Compound & Space group & System & Theory & Result \\
\hline
cubic perovskite SrFeO$_{3}$ & - & uniaxial strain ε = +3% along [001] & HISS & wavenumber of the lowest-lying optical phonon at the Brillouin zone centre (negative if imaginary) 159.4 cm^-1 \\
TiPt$_{6}$Pd & P4/mmm, #123 & - & PBEsol & wavenumber of the lowest-lying optical phonon at the Brillouin zone centre (negative if imaginary) 88.04 cm^-1 \\
La$_{2}$Ru$_{2}$GeSi & P4mm, #99 & - & HSE06 & wavenumber of the lowest-lying optical phonon at the Brillouin zone centre (negative if imaginary) 98.33 cm^-1 \\
Ga2Al3PBi4 & R3m & - & SevenNet-0 (machine-learned potential) & wavenumber of the lowest-lying optical phonon at the Brillouin zone centre (negative if imaginary) 23.97 cm^-1 \\
Sr4PbS5 & I4/mmm & - & PBEsol & wavenumber of the lowest-lying optical phonon at the Brillouin zone centre (negative if imaginary) 39.11 cm^-1; average ε$_{∞}$ 6.599; isotropically averaged refractive index n(λ → ∞) 2.569 \\
Cs2WO2S2 & C2/c & -2.25% biaxial strain in the (001) plane & r2SCAN & wavenumber of the lowest-lying optical phonon at the Brillouin zone centre (negative if imaginary) 23.85 cm^-1; average ε$_{∞}$ 3.173; isotropically averaged refractive index n(λ → ∞) 1.781 \\
YScCSe & P-6m2 & - & PBEsol & wavenumber of the lowest-lying optical phonon at the Brillouin zone centre (negative if imaginary) 83.31 cm^-1 \\
Ag2InBiCl6 & R3 & - & PBEsol & wavenumber of the lowest-lying optical phonon at the Brillouin zone centre (negative if imaginary) 39.59 cm^-1; average ε$_{∞}$ 4.802; isotropically averaged refractive index n(λ → ∞) 2.191; birefringence (n$_{e}$ − n$_{o}$) -0.020 \\
SrHg$_{2}$In$_{2}$ & I4/mmm, #139 & - & HSE06 & wavenumber of the lowest-lying optical phonon at the Brillouin zone centre (negative if imaginary) 36.20 cm^-1 \\
HfAg$_{2}$Zn & Fm$\bar{3}$m, #225 & - & HSE06 & wavenumber of the lowest-lying optical phonon at the Brillouin zone centre (negative if imaginary) 113.3 cm^-1 \\
Pd$_{2}$PtSn & P4/mmm, #123 & -4.5% (001) biaxial strain & HISS & wavenumber of the lowest-lying optical phonon at the Brillouin zone centre (negative if imaginary) 78.24 cm^-1 \\
Nb & Fddd, #70 & at 9 GPa & HISS & wavenumber of the lowest-lying optical phonon at the Brillouin zone centre (negative if imaginary) -33.94 cm^-1 \\